DFT results

optPBE-vdW gives a (100)-oriented surface of orthorhombic ZrRuAl [Cmcm] (8.2 Å slab) (remark: doubtful: it includes the strain energy of another functional's geometry) a surface formation energy of 1.98 J/m^2.
PBEsol+DMFT gives a neutral Gd-on-Fe antisite in GdFe2B2 [I4/mmm] (25-atom cell) a largest local d moment surviving at long times in the paramagnet of 0.769 μB and a largest instantaneous d-shell magnetic moment of 1.866 μB.